Simulation summary

crystal; symmetry; functional; remark; result
zinc-blende manganese(II) selenide; -; r²SCAN and HSE06; signs depend on the cell's orientation; piezoelectric tensor component e14 0.08 C/m²
Al4(P2S6)3; #5; r²SCAN+rVV10 and r²SCAN; signs depend on the cell's orientation; "piezoelectric tensor component e14 -0.01 C/m²; piezoelectric tensor component e16 -0.10 C/m²; piezoelectric tensor component e21 -0.10 C/m²; piezoelectric tensor component e22 0.10 C/m²; piezoelectric tensor component e23 0.01 C/m²; piezoelectric tensor component e25 0.01 C/m²"
SrCaMgSi2O7; #4; r2SCAN; signs depend on the cell's orientation; "piezoelectric tensor component e34 -0.09 C/m²; piezoelectric tensor component e36 0.19 C/m²"
Na2CoGeO4; #7; r²SCAN+U and HSE06; signs depend on the cell's orientation; "piezoelectric tensor component e11 0.93 C/m²; piezoelectric tensor component e12 -0.31 C/m²; piezoelectric tensor component e13 -0.49 C/m²; piezoelectric tensor component e15 -0.06 C/m²; piezoelectric tensor component e24 0.08 C/m²; piezoelectric tensor component e26 -0.30 C/m²"
Fe(CO3)(O2); #1; r²SCAN+U+rVV10 and HSE06; signs depend on the cell's orientation; "piezoelectric tensor component e31 -0.17 C/m²; piezoelectric tensor component e32 0.08 C/m²; piezoelectric tensor component e33 -0.42 C/m²; piezoelectric tensor component e34 -0.22 C/m²; piezoelectric tensor component e35 -0.29 C/m²; piezoelectric tensor component e36 -0.16 C/m²"
Sr8PtSi2O14; #5; r2SCAN; signs depend on the cell's orientation; "piezoelectric tensor component e34 0.27 C/m²; piezoelectric tensor component e36 0.04 C/m²"
ordered CuIn0.5Al0.5SeS; #1; r2SCAN; signs depend on the cell's orientation; "piezoelectric tensor component e11 0.06 C/m²; piezoelectric tensor component e12 0.06 C/m²; piezoelectric tensor component e13 0.06 C/m²; piezoelectric tensor component e14 -0.15 C/m²; piezoelectric tensor component e15 -0.01 C/m²; piezoelectric tensor component e16 -0.05 C/m²"
BaCuCoF6; #5; r²SCAN+U and HSE06; signs depend on the cell's orientation; "piezoelectric tensor component e14 -0.01 C/m²; piezoelectric tensor component e16 0.24 C/m²; piezoelectric tensor component e21 0.10 C/m²; piezoelectric tensor component e22 0.48 C/m²; piezoelectric tensor component e23 0.15 C/m²; piezoelectric tensor component e25 0.15 C/m²"